Simulation summary

Li2AgSb (Cmcm), (100) surface, 12.1 Å film by PET-OMat-S (machine-learned potential) -> E_surf 0.36 J m-2
rhombohedral In₂NP (R3m, No. 160) by DFT-PBEsol -> V/N 20.2 Å³/atom
ferroelectric orthorhombic HfO₂, (010) surface plane, 5.0 Å thick film by DFT-r2SCAN -> ionisation energy 7.52 eV
monoclinic Na₂CdSnSe₄ (C2/m, No. 12), (010) surface plane, 6.0 Å thick film by DFT-PBEsol -> E_surf 0.44 J m-2